DFT results

crystal & symmetry & theory & result \\
\hline
AlSiP & P3m1 & r²SCAN & electrons per atom (filled shells, Al 3p) 1.8; electrons per atom (filled shells, Si 3p) 2.8; band centre from the valence band top (filled shells, Si 3p) -3.16 eV; electrons per atom (filled shells, P 3p) 3.9; band centre from the valence band top (filled shells, P 3p) -3.17 eV \\
Tl$_{2}$UZr$_{2}$Se$_{6}$ & C2/m & r2SCAN+rVV10 & electrons per atom (filled shells, Zr 4d) 2.8; electrons per atom (filled shells, Se 4p) 4.5; band centre from the Fermi level (filled shells, Se 4p) -3.81 eV \\
HoGa$_{3}$ & R-3m & r²SCAN & electrons per atom (filled shells, Ho 5d) 2.5; band centre from the Fermi level (filled shells, Ho 5d) -2.75 eV; electrons per atom (filled shells, Ga 4s) 1.1; band centre from the Fermi level (filled shells, Ga 4s) -6.23 eV; electrons per atom (filled shells, Ga 4p) 2.0; band centre from the Fermi level (filled shells, Ga 4p) -3.46 eV \\
La$_{2}$NiPd & Amm2 & r²SCAN & electrons per atom (filled shells, La 5d) 2.2; band centre from the Fermi level (filled shells, La 5d) -2.02 eV; electrons per atom (filled shells, La 4f) 0.2; band centre from the Fermi level (filled shells, La 4f) -1.84 eV; electrons per atom (filled shells, Ni 3d) 8.9; band centre from the Fermi level (filled shells, Ni 3d) -1.63 eV \\
Sr$_{4}$MgRu$_{3}$O$_{12}$ & Im-3m & r²SCAN & electrons per atom (filled shells, Ru 4d) 5.7; band centre from the Fermi level (filled shells, Ru 4d) -4.86 eV; electrons per atom (filled shells, O 2p) 5.1; band centre from the Fermi level (filled shells, O 2p) -3.86 eV \\
Lu$_{2}$Nb$_{2}$O$_{7}$ & Fd-3m & r²SCAN & electrons per atom (filled shells, O 2p) 4.9; band centre from the Fermi level (filled shells, O 2p) -5.76 eV \\
Ba$_{6}$Au$_{5}$Sn & Immm & r²SCAN & electrons per atom (filled shells, Sn 5p) 4.1; band centre from the Fermi level (filled shells, Sn 5p) -1.06 eV \\
WRuRhIr & Pmmm & r²SCAN & electrons per atom (filled shells, W 5d) 4.7; band centre from the Fermi level (filled shells, W 5d) -3.78 eV; electrons per atom (filled shells, Ru 4d) 7.2; band centre from the Fermi level (filled shells, Ru 4d) -3.13 eV; electrons per atom (filled shells, Rh 4d) 8.1; band centre from the Fermi level (filled shells, Rh 4d) -3.53 eV \\
Sr$_{2}$LaCu$_{3}$O$_{7}$ & Pmmm & r²SCAN & electrons per atom (filled shells, O 2p) 5.1; band centre from the Fermi level (filled shells, O 2p) -2.84 eV \\
Co2RhTa4Se12 & C2/m & r2SCAN+rVV10 & electrons per atom (filled shells, Co 3d) 7.8; band centre from the Fermi level (filled shells, Co 3d) -1.78 eV; electrons per atom (filled shells, Rh 4d) 8.1; band centre from the Fermi level (filled shells, Rh 4d) -2.14 eV; electrons per atom (filled shells, Ta 5d) 3.9; electrons per atom (filled shells, Se 4p) 4.3 \\
MgNiSn$_{4}$ & I4/mcm & r²SCAN & electrons per atom (filled shells, Ni 3d) 8.9; band centre from the Fermi level (filled shells, Ni 3d) -2.12 eV; electrons per atom (filled shells, Sn 5s) 1.6; band centre from the Fermi level (filled shells, Sn 5s) -7.10 eV; electrons per atom (filled shells, Sn 5p) 2.7; band centre from the Fermi level (filled shells, Sn 5p) -3.52 eV \\
C$_{9}$H$_{10}$AgNO$_{3}$ & P2$_{1}$ & r2SCAN+rVV10 & electrons per atom (filled shells, Ag 4d) 9.8; band centre from the valence band top (filled shells, Ag 4d) -2.45 eV; electrons per atom (filled shells, C 2p) 2.7; band centre from the valence band top (filled shells, C 2p) -5.44 eV; electrons per atom (filled shells, O 2p) 4.7; band centre from the valence band top (filled shells, O 2p) -4.43 eV \\
Sc$_{6}$SnSe$_{4}$ & Cmcm & r²SCAN & electrons per atom (filled shells, Se 4p) 4.7; band centre from the Fermi level (filled shells, Se 4p) -5.02 eV \\
ordered Cs$_{2}$Te$_{0.8}$S$_{0.2}$ & I4/m & r2SCAN+rVV10 & electrons per atom (filled shells, Cs 5p) 6.0; band centre from the valence band top (filled shells, Cs 5p) -8.53 eV; electrons per atom (filled shells, Te 5s) 1.8; band centre from the valence band top (filled shells, Te 5s) -8.80 eV; electrons per atom (filled shells, Te 5p) 5.4; band centre from the valence band top (filled shells, Te 5p) -0.29 eV \\
SrPd4Sn2 & I4/mcm & r²SCAN & electrons per atom (filled shells, Pd 4d) 9.4; band centre from the Fermi level (filled shells, Pd 4d) -3.01 eV; electrons per atom (filled shells, Sn 5s) 1.4; band centre from the Fermi level (filled shells, Sn 5s) -7.81 eV; electrons per atom (filled shells, Sn 5p) 2.8; band centre from the Fermi level (filled shells, Sn 5p) -3.22 eV \\
BaSr$_{2}$InN & P4/mmm & r2SCAN+rVV10 & electrons per atom (filled shells, Ba 5p) 5.9; band centre from the Fermi level (filled shells, Ba 5p) -13.37 eV; electrons per atom (filled shells, In 5s) 1.7; band centre from the Fermi level (filled shells, In 5s) -4.96 eV; electrons per atom (filled shells, In 5p) 3.0; band centre from the Fermi level (filled shells, In 5p) -0.80 eV \\
CsGaVF6 & P312 & r2SCAN+U & electrons per atom (filled shells, V 3d) 3.4; band centre from the valence band top (filled shells, V 3d) -0.67 eV; electrons per atom (filled shells, F 2p) 5.6; band centre from the valence band top (filled shells, F 2p) -6.09 eV \\
La$_{2}$Au$_{4}$InAl$_{3}$ & P-4m2 & r²SCAN & electrons per atom (filled shells, In 5s) 1.2; band centre from the Fermi level (filled shells, In 5s) -5.98 eV; electrons per atom (filled shells, In 5p) 2.3; band centre from the Fermi level (filled shells, In 5p) -3.07 eV; electrons per atom (filled shells, Al 3p) 2.3; band centre from the Fermi level (filled shells, Al 3p) -2.93 eV \\
Sc$_{4}$MgAu$_{5}$ & P4/mmm & r²SCAN & electrons per atom (filled shells, Sc 3d) 1.9; band centre from the Fermi level (filled shells, Sc 3d) -2.51 eV; electrons per atom (filled shells, Au 5d) 9.6; band centre from the Fermi level (filled shells, Au 5d) -5.19 eV \\
C$_{17}$H$_{12}$ClNO$_{2}$ & P-1 & r2SCAN+rVV10 & electrons per atom (filled shells, N 2p) 3.4; band centre from the valence band top (filled shells, N 2p) -6.96 eV; electrons per atom (filled shells, Cl 3p) 5.1; band centre from the valence band top (filled shells, Cl 3p) -3.87 eV \\
Mg$_{2}$VPd$_{8}$ & C2/m & r²SCAN & electrons per atom (filled shells, V 3d) 3.6; band centre from the Fermi level (filled shells, V 3d) -1.88 eV; electrons per atom (filled shells, Pd 4d) 9.4; band centre from the Fermi level (filled shells, Pd 4d) -2.77 eV \\
La$_{2}$Pd$_{4}$In$_{3}$ & Cmce & r²SCAN & electrons per atom (filled shells, La 5d) 2.0; band centre from the Fermi level (filled shells, La 5d) -2.53 eV; electrons per atom (filled shells, La 4f) 0.2; band centre from the Fermi level (filled shells, La 4f) -2.09 eV; electrons per atom (filled shells, Pd 4d) 9.3; band centre from the Fermi level (filled shells, Pd 4d) -3.27 eV \\
Zr$_{2}$V$_{4}$Co$_{3}$C$_{3}$ & C2/c & r²SCAN & electrons per atom (filled shells, C 2p) 3.3; band centre from the Fermi level (filled shells, C 2p) -4.20 eV \\
BaCoRuAs2 & I-4m2 & r²SCAN & electrons per atom (filled shells, Ba 5p) 6.0; band centre from the Fermi level (filled shells, Ba 5p) -14.34 eV; electrons per atom (filled shells, Co 3d) 8.0; band centre from the Fermi level (filled shells, Co 3d) -1.76 eV; electrons per atom (filled shells, Ru 4d) 7.5; band centre from the Fermi level (filled shells, Ru 4d) -2.97 eV \\
MnPt$_{2}$Zn$_{6}$ & C2/m & r²SCAN & electrons per atom (filled shells, Mn 3d) 5.6; band centre from the Fermi level (filled shells, Mn 3d) -3.41 eV; electrons per atom (filled shells, Pt 5d) 9.3; band centre from the Fermi level (filled shells, Pt 5d) -3.82 eV; electrons per atom (filled shells, Zn 3d) 10; band centre from the Fermi level (filled shells, Zn 3d) -7.88 eV \\
Cs$_{3}$FeSe$_{3}$ & Cmce & r2SCAN+rVV10 & electrons per atom (filled shells, Cs 5p) 6.0; band centre from the valence band top (filled shells, Cs 5p) -8.48 eV; electrons per atom (filled shells, Fe 3d) 6.3; band centre from the valence band top (filled shells, Fe 3d) -3.57 eV; electrons per atom (filled shells, Se 4p) 5.1; band centre from the valence band top (filled shells, Se 4p) -1.44 eV \\
MgNiRuGe & F-43m & r²SCAN & electrons per atom (filled shells, Ge 4p) 3.2; band centre from the Fermi level (filled shells, Ge 4p) -4.79 eV \\
Tl$_{3}$VF$_{6}$ & R-3m & r2SCAN+U & electrons per atom (filled shells, F 2p) 5.6; band centre from the valence band top (filled shells, F 2p) -4.58 eV \\
Cs$_{2}$RbKBr$_{4}$ & P2/m & r2SCAN+rVV10 & electrons per atom (filled shells, Cs 5p) 6.0; band centre from the valence band top (filled shells, Cs 5p) -6.33 eV; electrons per atom (filled shells, Rb 4p) 6.0; band centre from the valence band top (filled shells, Rb 4p) -8.64 eV; electrons per atom (filled shells, K 3p) 6.0; band centre from the valence band top (filled shells, K 3p) -11.51 eV \\
Ba$_{2}$Au$_{4}$ZnSi$_{3}$ & P-4m2 & r²SCAN & electrons per atom (filled shells, Ba 5p) 6.0; band centre from the Fermi level (filled shells, Ba 5p) -13.34 eV; electrons per atom (filled shells, Au 5d) 9.6; band centre from the Fermi level (filled shells, Au 5d) -5.17 eV; electrons per atom (filled shells, Zn 3d) 10; band centre from the Fermi level (filled shells, Zn 3d) -7.80 eV \\
TaNb2Pt3 & Pmma & r²SCAN & electrons per atom (filled shells, Ta 5d) 3.9; band centre from the Fermi level (filled shells, Ta 5d) -2.93 eV; electrons per atom (filled shells, Nb 4d) 4.3; band centre from the Fermi level (filled shells, Nb 4d) -2.62 eV; electrons per atom (filled shells, Pt 5d) 8.8; band centre from the Fermi level (filled shells, Pt 5d) -4.30 eV \\
Pd3Ag8 & C2/m & r²SCAN & electrons per atom (filled shells, Pd 4d) 9.6; band centre from the Fermi level (filled shells, Pd 4d) -2.12 eV; electrons per atom (filled shells, Ag 4d) 9.9; band centre from the Fermi level (filled shells, Ag 4d) -4.58 eV \\